DFT results

Task: estimate the r2SCAN result for tetragonal TiV3 in P4/nmm, no. 129.
Answer: incompressibility 123 GPa

Q: What does r2SCAN give for tetragonal Zn3BeSe4 in I-42m, no. 121?
A: The incompressibility is 69 GPa.

Task: estimate the r2SCAN result for tetragonal Nb3Si.
Answer: incompressibility 190 GPa

Task: estimate the r2SCAN result for Rb2SnI6 in Fm-3m.
Answer: incompressibility 11 GPa

Q: What does PBEsol give for Ta5W11 in Pm?
A: The incompressibility is 287 GPa.

Task: estimate the r2SCAN result for Ca3(BO3)2 in Pnnm.
Answer: incompressibility 102 GPa

Q: What does r2SCAN+rVV10 give for orthorhombic CsVO3 in Pbcm, no. 57?
A: The incompressibility is 30 GPa.
Measurements on it find a bulk modulus of 62.9 GPa (single crystal, isothermal, linear P-V fit, single-crystal XRD).

Task: estimate the r2SCAN+rVV10 result for rhombohedral Sr2Zr7O16 in R-3, no. 148.
Answer: incompressibility 191 GPa

Q: What does r2SCAN give for orthorhombic Sr3MoO6 in Cmc21, no. 36?
A: The incompressibility is 47 GPa.

Task: estimate the r2SCAN result for monoclinic Mg2V4O9 in C2/c, no. 15.
Answer: incompressibility 190 GPa

Task: estimate the PBEsol result for monoclinic Ti2Mo2C3 in C2/m, no. 12.
Answer: incompressibility 245 GPa

Q: What does r2SCAN give for cubic Hf3ZrC4 in Pm-3m, no. 221?
A: The incompressibility is 242 GPa.

Q: What does r2SCAN+U give for monoclinic LiNi3AlO5 in C2/m, no. 12?
A: The incompressibility is 192 GPa.

Q: What does r2SCAN give for NaNb2O4(AsO4) in P21/c?
A: The incompressibility is 72 GPa.

Task: estimate the r2SCAN result for tetragonal VCo4Zn3 in P4/mmm, no. 123.
Answer: incompressibility 155 GPa

Task: estimate the r2SCAN result for cubic V6AlSn in Pm-3, no. 200.
Answer: incompressibility 121 GPa

Q: What does r2SCAN+rVV10 give for LaCuTeS in P21/c?
A: The incompressibility is 69 GPa.

Task: estimate the r2SCAN result for orthorhombic Ca2HgTl in Amm2, no. 38.
Answer: incompressibility 37 GPa

Task: estimate the r2SCAN result for tetragonal LaPdCuSi2 in I-4m2, no. 119.
Answer: incompressibility 121 GPa

Task: estimate the r2SCAN result for SnGeSi2 in I-42d.
Answer: incompressibility 73 GPa

Q: What does r2SCAN give for CdHfO3 in R-3?
A: The incompressibility is 156 GPa.

Q: What does r2SCAN give for Rb2HgSnTe4 in I-42m?
A: The incompressibility is 17 GPa.

Task: estimate the r2SCAN+U result for trigonal BaCoO2 in P3121, no. 152.
Answer: incompressibility 91 GPa

Task: estimate the r2SCAN+rVV10 result for In4Sb3P in P-43m.
Answer: incompressibility 50 GPa